| Crystal | Symmetry | Case | Theory | Calculated band gap [eV] |
|---|---|---|---|---|
| CaZn2P2 | P-3m1 | - | PBEsol | 0.72 |
| ordered Cd<sub>0.25</sub>Zn<sub>0.75</sub>Se<sub>0.5</sub>Te<sub>0.5</sub> | R3m | +2.25% uniaxial strain along [11-20] | DSH | 1.14 |
| CaO<sub>5</sub>PbZr | P-1 | - | r2SCAN | 1.99 |
| CuIK<sub>2</sub> | Cmcm | - | HSE06 | 0.00 |